DFT results

We ran DFT-r2SCAN on Sr2CdP2 (Cmc21) and found that its total magnetic moment per atom is 0.00 μB/atom.
When hexagonal OsTc3N2 (P-6m2) is calculated with DFT-r2SCAN, the ρ_calc is 12.71 g cm⁻³, the E_coh per atom is 6.11 eV per atom and the DOS at the Fermi level is 0.611 per eV per atom.
When a (321)-oriented surface of cubic Hf6InSb (Pm-3) is calculated with DFT-r2SCAN, the surface energy is 1.70 J/m².
We ran HSE06+D3 on K2BaTiO4 (Pnma) and found that its enthalpy of formation is -2.55 eV per atom.
We ran DFT-r2SCAN on YScO2S (P3m1) and found that its calculated band gap is 2.87 eV.
When a (101)-oriented surface of tetragonal BaInSbF (P4/nmm) is calculated with r2SCAN+rVV10, the surface energy is 0.38 J/m².
When orthorhombic NaGdTi2O6 (Cmcm) is calculated with HSE06, on the structure from r2SCAN, the high-frequency dielectric constant is 5.16.
We ran DFT-r2SCAN on rhombohedral SiBO3 (R3) and found that its cell volume per atom is 13.2 Å3/atom.
When a (001)-oriented surface of ThCr2Si2-type TlCo2S2 (I4/mmm) is calculated with DFT-r2SCAN, the surface energy is 0.20 J/m².
When monoclinic Cu2MoO4 (P2/c) (temperature: 900, bands: hse06, doping: 19) is calculated with Boltzmann transport at a constant relaxation time (r2SCAN's bands fitted to HSE06's, with spin-orbit coupling), the thermopower at 900 K for 10¹⁹ cm⁻³ hole doping within the constant scattering time approximation is 626 uV/K, the conductivity mass of holes (p = 10¹⁹ cm⁻³, T = 900 K) is 3.60 m₀, the Fermi surface complexity factor at a hole concentration of 10¹⁹ cm⁻³ and 900 K is 1.3, the p-type power factor maximised over carrier concentration at 900 K for a 10 fs scattering time is 40.5 μW/(cm K²), the peak thermoelectric power factor (PF) for holes along the most favourable axis at 900 K with a constant relaxation time of 10 fs is 74.5 μW/(cm K²) and the peak σS² along the most favourable axis relative to σS² along the least favourable axis at equal p-type doping (900 K) is 6.1.
When orthorhombic KBiTi2O6 (Amm2) is calculated with DFT-r2SCAN, the cell volume per atom is 12.3 Å3/atom.
When the (110) surface of TlYTe4 (P4/mcc) is calculated with r2SCAN+rVV10, the surface energy is 0.43 J/m².
We ran G0W0 with spin-orbit coupling on pyrochlore TlTaO3 and found that its calculated band gap is 1.39 eV.
We ran DFT-r2SCAN on trigonal BaZn2P2 (P-3m1) and found that its ρ_calc is 4.96 g cm⁻³, its energy above the convex hull of competing phases is 43 meV per atom and its E_coh per atom is 3.15 eV per atom.
We ran DFT-r2SCAN on the (010) surface of ScAlTiO5 (Amm2) and found that its surface energy is 1.10 J/m².
We ran DFT-HSE06 on triclinic Sn(C2H6)(HF)2F2·2H2O (P1) and found that its calculated direct band gap is 6.09 eV.